amorphous multicomponent oxide with In, Ga and Zn cations in a mole ratio of 1:3:2, O atom (bonded to 1 In, 1 Ga and 1 Zn; 3.35 Å from the defect) at interstitial H (charge -1; as H on metal; nearest metals Ga at 1.8 Å, In at 1.9 Å, Ga at 3.1 Å, Ga at 3.3 Å and Ga at 3.3 Å) by r2SCAN (remark: such values missed their lab check; a learned potential made the glass; usually not the lowest form at this charge; includes a lasting rearrangement of the glass) → oxygen-17 quadrupolar coupling C_Q 4.81 MHz, quadrupole asymmetry parameter η 0.43
Al5Mo (space group R-3c), interstitial N next to a vacancy of Al, vacancy on the 12c Al site, in a hole beside the vacant site by r2SCAN (remark: not checked against measurements; probably only metastable against splitting into two defects) → E_f − E_f,min for N sites, Al-rich limit bounded by zero native defect formation energy 1.62 eV, E_f − E_f,min for N sites, Mo-rich limit bounded by zero native defect formation energy 1.08 eV, E_f − E_f,min for N sites at mid-range chemical potentials 1.35 eV